Task: estimate the HSEsol result for Zn₂MoO₄(SeO₃) (space group #4).
Answer: unit-cell edge length a 5.108 angstrom, lattice constant b 8.306 angstrom, cell parameter along the c axis 7.189 angstrom and interaxial angle β 99.28 °